Computed values

Compound	Symmetry	System	Theory	Remark	Result
Pt	Fm-3m	free-standing 0.45 nm thick (111) film, 2 atomic layers, 300 K, current along [1-21]	RPBE on rescaled PBEsol geometries	not checked against measurements	G<sub>ball</sub>/W (ΔE<sub>F</sub> = -0.2 eV) 10.7 G₀/nm; G<sub>ball</sub>/W (ΔE<sub>F</sub> = -0.1 eV) 11.5 G₀/nm; G<sub>ball</sub>/W (ΔE<sub>F</sub> = +0.1 eV) 11.0 G₀/nm; G<sub>ball</sub>/W (ΔE<sub>F</sub> = +0.2 eV) 8.65 G₀/nm
MoSi<sub>2</sub>	I4/mmm, no. 139	free-standing (101) slab, 0.59 nm thick,, 6 atomic layers, Si termination top and bottom, bulk-truncated d<sub>12</sub>(Si–Mo) = 0.99 Å, ordered F adatoms (7.4 nm⁻²) on the top face only, 300 K, I ∥ [010]	RPBE on rescaled r2SCAN geometries	not checked against measurements	G<sub>ball</sub>/W (ΔE<sub>F</sub> = -0.2 eV) 3.17 G₀/nm; G<sub>ball</sub>/W (ΔE<sub>F</sub> = -0.1 eV) 3.12 G₀/nm; G<sub>ball</sub>/W (ΔE<sub>F</sub> = +0.1 eV) 3.21 G₀/nm; G<sub>ball</sub>/W (ΔE<sub>F</sub> = +0.2 eV) 3.36 G₀/nm
IrAl	Pm-3m	free-standing 0.45 nm thick (100) film, 3 atomic layers, both faces Al-terminated, 300 K, current along [011]	PBEsol + non-self-consistent spin-orbit coupling on rescaled r2SCAN geometries	not checked against measurements	G<sub>ball</sub>/W (ΔE<sub>F</sub> = -0.2 eV) 4.06 G₀/nm; G<sub>ball</sub>/W (ΔE<sub>F</sub> = -0.1 eV) 4.62 G₀/nm; G<sub>ball</sub>/W (ΔE<sub>F</sub> = +0.1 eV) 5.18 G₀/nm; G<sub>ball</sub>/W (ΔE<sub>F</sub> = +0.2 eV) 5.09 G₀/nm
RuAl	Pm-3m	free-standing 1.04 nm thick (100) film, 7 atomic layers, both faces Al-terminated, with 5.6 H atoms/nm² adsorbed in an ordered layer on the top face, 300 K, current along [011]	RPBE on rescaled r2SCAN geometries	not checked against measurements	G<sub>ball</sub>/W (ΔE<sub>F</sub> = -0.2 eV) 12.6 G₀/nm; G<sub>ball</sub>/W (ΔE<sub>F</sub> = -0.1 eV) 12.1 G₀/nm; G<sub>ball</sub>/W (ΔE<sub>F</sub> = +0.1 eV) 9.07 G₀/nm; G<sub>ball</sub>/W (ΔE<sub>F</sub> = +0.2 eV) 8.10 G₀/nm
Al	Fm-3m, no. 225	free-standing (111) slab, 1.15 nm thick,, 5 atomic layers thick, top surface covered by an ordered chlorine overlayer at 7.3 atoms nm⁻², T = 300 K, current ∥ [10-1]	r²SCAN	not checked against measurements; the adsorbed atoms are so close that they probably repel and overlap	G<sub>ball</sub>/W 14.0 G₀/nm; ballistic Landauer conductance per cross-sectional area G/A 0.944 ×10¹⁵ S/m²; bulk-normalized ballistic conductance per area 0.687; conductivity relative to bulk at the same constant relaxation time 0.437; G<sub>bal</sub>/G<sub>bal</sub>,clean along the same crystal direction 0.683
W	Im-3m, no. 229	free-standing (100) slab, 3.01 nm thick,, 19 ML, T = 300 K, I ∥ [001]	r²SCAN	not checked against measurements	G<sub>ball</sub>/W 27.3 G₀/nm; ballistic Landauer conductance per cross-sectional area G/A 0.703 ×10¹⁵ S/m²; bulk-normalized ballistic conductance per area 0.803; conductivity relative to bulk at the same constant relaxation time 0.430
Rh	Fm-3m	free-standing 1.21 nm thick (110) film, 9 atomic layers, 300 K, current along [001]	PBEsol + non-self-consistent spin-orbit coupling on rescaled r2SCAN geometries	not checked against measurements; functionals differ widely on its moments	G<sub>ball</sub>/W (ΔE<sub>F</sub> = -0.2 eV) 18.5 G₀/nm; G<sub>ball</sub>/W (ΔE<sub>F</sub> = -0.1 eV) 20.4 G₀/nm; G<sub>ball</sub>/W (ΔE<sub>F</sub> = +0.1 eV) 21.9 G₀/nm; G<sub>ball</sub>/W (ΔE<sub>F</sub> = +0.2 eV) 21.5 G₀/nm
TiSi	Pnma, no. 62	free-standing (100) slab, 0.33 nm thick,, slab of 4 atomic planes cleaved to leave Ti 0.86 Å above the underlying Si plane on each face, conduction along [010] at 300 K	PBEsol on rescaled r2SCAN geometries	not checked against measurements; very sensitive to the Fermi level	G<sub>ball</sub>/W (ΔE<sub>F</sub> = -0.2 eV) 2.90 G₀/nm; G<sub>ball</sub>/W (ΔE<sub>F</sub> = -0.1 eV) 2.05 G₀/nm; G<sub>ball</sub>/W (ΔE<sub>F</sub> = +0.1 eV) 1.48 G₀/nm; G<sub>ball</sub>/W (ΔE<sub>F</sub> = +0.2 eV) 2.42 G₀/nm
Ir	Fm-3m, no. 225	free-standing (110) slab, 0.68 nm thick,, 5 ML, T = 300 K, I ∥ [001]	PBEsol on rescaled r2SCAN geometries	not checked against measurements; functionals differ widely on its moments	G<sub>ball</sub>/W (ΔE<sub>F</sub> = -0.2 eV) 11.5 G₀/nm; G<sub>ball</sub>/W (ΔE<sub>F</sub> = -0.1 eV) 12.6 G₀/nm; G<sub>ball</sub>/W (ΔE<sub>F</sub> = +0.1 eV) 12.8 G₀/nm; G<sub>ball</sub>/W (ΔE<sub>F</sub> = +0.2 eV) 12.2 G₀/nm
Ag	Fm-3m, no. 225	free-standing (111) slab, 4.03 nm thick,, 17 ML, T = 300 K, I ∥ [10-1]	RPBE on rescaled r2SCAN geometries	not checked against measurements	G<sub>ball</sub>/W (ΔE<sub>F</sub> = -0.2 eV) 44.4 G₀/nm; G<sub>ball</sub>/W (ΔE<sub>F</sub> = -0.1 eV) 44.9 G₀/nm; G<sub>ball</sub>/W (ΔE<sub>F</sub> = +0.1 eV) 45.6 G₀/nm; G<sub>ball</sub>/W (ΔE<sub>F</sub> = +0.2 eV) 46.0 G₀/nm
MoP	P-6m2, no. 187	free-standing (0001) slab, 0.8 nm thick,, 5-atomic-layer slab, Mo termination on both surfaces, 300 K, current ∥ [1-100]	PBEsol on rescaled r2SCAN geometries	not checked against measurements; functionals differ widely on its moments	G<sub>ball</sub>/W (ΔE<sub>F</sub> = -0.2 eV) 9.55 G₀/nm; G<sub>ball</sub>/W (ΔE<sub>F</sub> = -0.1 eV) 9.68 G₀/nm; G<sub>ball</sub>/W (ΔE<sub>F</sub> = +0.1 eV) 9.21 G₀/nm; G<sub>ball</sub>/W (ΔE<sub>F</sub> = +0.2 eV) 7.13 G₀/nm
NbAs	I41md	free-standing 0.45 nm thick (112) film, 4 atomic layers, unlike faces with the top one Nb-terminated, 300 K, current along [1-10]	RPBE on rescaled r2SCAN geometries	not checked against measurements	G<sub>ball</sub>/W (ΔE<sub>F</sub> = -0.2 eV) 2.75 G₀/nm; G<sub>ball</sub>/W (ΔE<sub>F</sub> = -0.1 eV) 1.21 G₀/nm; G<sub>ball</sub>/W (ΔE<sub>F</sub> = +0.1 eV) 0.757 G₀/nm; G<sub>ball</sub>/W (ΔE<sub>F</sub> = +0.2 eV) 1.66 G₀/nm
Cu	Fm-3m, no. 225	free-standing (111) slab, 1.24 nm thick,, 6 atomic layers thick, top surface covered by an ordered oxygen overlayer at 9 atoms nm⁻², T = 300 K, current ∥ [1-21]	RPBE on rescaled r2SCAN geometries	not checked against measurements; functionals differ widely on its moments	G<sub>ball</sub>/W (ΔE<sub>F</sub> = -0.2 eV) 12.6 G₀/nm; G<sub>ball</sub>/W (ΔE<sub>F</sub> = -0.1 eV) 13.6 G₀/nm; G<sub>ball</sub>/W (ΔE<sub>F</sub> = +0.1 eV) 13.9 G₀/nm; G<sub>ball</sub>/W (ΔE<sub>F</sub> = +0.2 eV) 15.5 G₀/nm
Ta	Im-3m, no. 229	free-standing (110) slab, 1.17 nm thick,, 5 atomic layers thick, top surface covered by an ordered chlorine overlayer at 6.5 atoms nm⁻², T = 300 K, current ∥ [1-1-1]	PBEsol on rescaled r2SCAN geometries	not checked against measurements	G<sub>ball</sub>/W 16.9 G₀/nm; ballistic Landauer conductance per cross-sectional area G/A 1.13 ×10¹⁵ S/m²; bulk-normalized ballistic conductance per area 0.626; conductivity relative to bulk at the same constant relaxation time 0.403; G<sub>bal</sub>/G<sub>bal</sub>,clean along the same crystal direction 0.844
TiSi2	Cmcm	free-standing 0.9 nm thick (010) film, 6 atomic layers, both faces Si-terminated and cut 1.99 Å above the next Ti layer, 300 K, current along [100]	r²SCAN	not checked against measurements	G<sub>ball</sub>/W 9.61 G₀/nm; ballistic Landauer conductance per cross-sectional area G/A 0.826 ×10¹⁵ S/m²; bulk-normalized ballistic conductance per area 2.28; conductivity relative to bulk at the same constant relaxation time 1.91
Ru	P6<sub>3</sub>/mmc, no. 194	free-standing (0001) slab, 1.71 nm thick,, 8 atomic layers thick, top surface covered by an ordered fluorine overlayer at 7.9 atoms nm⁻², T = 300 K, current ∥ [1-100]	r²SCAN	not checked against measurements	G<sub>ball</sub>/W 30.4 G₀/nm; ballistic Landauer conductance per cross-sectional area G/A 1.38 ×10¹⁵ S/m²; bulk-normalized ballistic conductance per area 0.981; conductivity relative to bulk at the same constant relaxation time 0.772; G<sub>bal</sub>/G<sub>bal</sub>,clean along the same crystal direction 0.922
AlCo	Pm-3m, no. 221	free-standing (100) slab, 0.71 nm thick,, 5-atomic-layer slab, Al termination on both surfaces, 300 K, current ∥ [010]	r2SCAN on rescaled PBEsol geometries	not checked against measurements	G<sub>ball</sub>/W 6.54 G₀/nm; ballistic Landauer conductance per cross-sectional area G/A 0.718 ×10¹⁵ S/m²; bulk-normalized ballistic conductance per area 1.73; conductivity relative to bulk at the same constant relaxation time 2.35; G↑/(G↑ + G↓) in the ballistic limit (↑ = majority spin) 83 %
RuSi	Pm-3m, no. 221	free-standing (100) slab, 0.73 nm thick,, 5-atomic-layer slab, Si termination on both surfaces, 300 K, current ∥ [011]	PBEsol on rescaled r2SCAN geometries	not checked against measurements	G<sub>ball</sub>/W 8.24 G₀/nm; ballistic Landauer conductance per cross-sectional area G/A 0.877 ×10¹⁵ S/m²; bulk-normalized ballistic conductance per area 1.94; conductivity relative to bulk at the same constant relaxation time 0.820; G↑/(G↑ + G↓) in the ballistic limit (↑ = majority spin) 47 %
WC	P-6m2, no. 187	free-standing (11-20) slab, 0.44 nm thick,, 3 ML, T = 300 K, I ∥ [1-100]	PBEsol + non-self-consistent spin-orbit coupling on rescaled r2SCAN geometries	not checked against measurements; functionals differ widely on its moments	G<sub>ball</sub>/W 2.42 G₀/nm; ballistic Landauer conductance per cross-sectional area G/A 0.430 ×10¹⁵ S/m²; bulk-normalized ballistic conductance per area 1.44; conductivity relative to bulk at the same constant relaxation time 0.686
CoSi<sub>2</sub>	Fm-3m, no. 225	free-standing (111) slab, 1.84 nm thick,, 18 atomic layers, Si termination top and bottom, bulk-truncated d<sub>12</sub>(Si–Co) = 0.77 Å, ordered N adatoms (8.2 nm⁻²) on the top face only, 300 K, I ∥ [10-1]	RPBE on rescaled r2SCAN geometries	not checked against measurements	G<sub>ball</sub>/W (ΔE<sub>F</sub> = -0.2 eV) 16.7 G₀/nm; G<sub>ball</sub>/W (ΔE<sub>F</sub> = -0.1 eV) 15.3 G₀/nm; G<sub>ball</sub>/W (ΔE<sub>F</sub> = +0.1 eV) 14.4 G₀/nm; G<sub>ball</sub>/W (ΔE<sub>F</sub> = +0.2 eV) 13.4 G₀/nm
ScAl<sub>3</sub>	Pm-3m, no. 221	free-standing (110) slab, 3.03 nm thick,, 21-atomic-layer slab, Al termination on both surfaces, 300 K, current ∥ [1-10]	r²SCAN	not checked against measurements	G<sub>ball</sub>/W (ΔE<sub>F</sub> = -0.2 eV) 17.2 G₀/nm; G<sub>ball</sub>/W (ΔE<sub>F</sub> = -0.1 eV) 17.9 G₀/nm; G<sub>ball</sub>/W (ΔE<sub>F</sub> = +0.1 eV) 17.7 G₀/nm; G<sub>ball</sub>/W (ΔE<sub>F</sub> = +0.2 eV) 15.7 G₀/nm
NiAl	Pm-3m	free-standing 1.07 nm thick (111) film, 13 atomic layers, both faces Al-terminated, with 7.1 N atoms/nm² adsorbed in an ordered layer on the top face, 300 K, current along [1-21]	r²SCAN	not checked against measurements	G<sub>ball</sub>/W (ΔE<sub>F</sub> = -0.2 eV) 9.31 G₀/nm; G<sub>ball</sub>/W (ΔE<sub>F</sub> = -0.1 eV) 9.24 G₀/nm; G<sub>ball</sub>/W (ΔE<sub>F</sub> = +0.1 eV) 7.95 G₀/nm; G<sub>ball</sub>/W (ΔE<sub>F</sub> = +0.2 eV) 7.41 G₀/nm
AlRh	Pm-3m, no. 221	free-standing (110) slab, 0.84 nm thick,, 4 ML, T = 300 K, I ∥ [1-10]	PBEsol on rescaled r2SCAN geometries	not checked against measurements	G<sub>ball</sub>/W (ΔE<sub>F</sub> = -0.2 eV) 5.20 G₀/nm; G<sub>ball</sub>/W (ΔE<sub>F</sub> = -0.1 eV) 4.92 G₀/nm; G<sub>ball</sub>/W (ΔE<sub>F</sub> = +0.1 eV) 4.98 G₀/nm; G<sub>ball</sub>/W (ΔE<sub>F</sub> = +0.2 eV) 5.72 G₀/nm
TiAl<sub>3</sub>	I4/mmm, no. 139	free-standing (112) slab, 0.23 nm thick,, D022 structure, 1 atomic layer, 300 K, current along [11-1]	r²SCAN	not checked against measurements; magnetic here, unlike the bulk, perhaps spuriously	G<sub>ball</sub>/W 2.73 G₀/nm; ballistic Landauer conductance per cross-sectional area G/A 0.926 ×10¹⁵ S/m²; bulk-normalized ballistic conductance per area 1.79; conductivity relative to bulk at the same constant relaxation time 1.83; G↑/(G↑ + G↓) in the ballistic limit (↑ = majority spin) 62 %